Calculated properties

ωB97M-V//ωB97X-D3(BJ) predicts that gaseous FeCpH (name: (cyclopentadienyl)hydridoiron) has an iron 3d content of the orbital vacated by vertical electron removal of 97 % and a r$_{rms}$ of the orbital vacated on vertical ionisation of 0.8 Å. RPBE predicts that C at the Σ3 (112)[1-10] symmetric tilt grain boundary of bcc Mo (one solute atom per 0.73 nm²) (remark: only its sign in r2SCAN was checked against measurements) has a Rice-Wang strengthening energy per solute atom (positive = strengthening, negative = embrittling), solute left at its as-cleaved site of 0.06 eV. hybrid DFT (HSE06) predicts that a Ta interstitial defect in monoclinic ordered Ga$_{0.125}$Al$_{0.875}$N (Cm) (an ordered alloy) (remark: the guest may have taken a host atom's site) has a distance between Ta and its nearest neighbor N in the +4 charge state of 1.95 Å. optB88-vdW//r2SCAN+rVV10 gives tetrakis(dimethylamido)hafnium adsorbed on a full inhibitor layer of butylamine (bound by BuNH2 + OH* → C4H10N* + H2O; 4.2 per nm²) on amorphous HfO2 with 6.7 OH per nm² (1.19 nm² cell) (remark: not checked against measurements; one patch of a glass that a learned potential made) a molecular adsorption energy, E(surface + molecule) − E(surface) − E(molecule) of -1.02 eV.